Calculated properties

[HSE06] rock salt barium oxide (100) in Fm3̄m, BaO-terminated, with BaO beneath, from the bulk band edges: ionization potential (IP) = 3.7 eV [experiment: BaO (Fm-3m): ionisation energy 5 eV (photoemission threshold)]
[HSE06] KBiP₂S₆ (100) in P2₁, S-terminated, with S beneath, from the bulk band edges: ionization potential (IP) = 6.5 eV
[HSE06] Mn₂CrSbO₆ (101) in P2₁/c, O-terminated, with O and O beneath, from the bulk band edges: ionization potential (IP) = 6.7 eV
[r²SCAN] CoSF (001) in P2/m, S-terminated, with Co beneath, from the bulk band edges: ionization potential (IP) = 5.4 eV
[r2SCAN+rVV10] BaBi₂Se₄ (130) in Cmcm, BaSe-terminated, with 2 Se beneath, from the bulk band edges: ionization potential (IP) = 4.8 eV
[HSE06] Sr₃Cu₂Sc₂O₅S₂ (001) in I4/mmm, terminated by half a layer of Cu, with S beneath, from the bulk band edges: ionization potential (IP) = 5.6 eV
[r²SCAN] Zn4O3S in I-42m, (001) surface, ending in half a plane of Zn over 2 O, from the bulk band edges: ionization potential (IP) = 5.5 eV
[HSE06] La2CuS4 in P21/c, (11-1) surface, ending in S over Cu (out of CuS), S (out of CuS), S, La, S, La and S, from the bulk band edges: ionization potential (IP) = 5.4 eV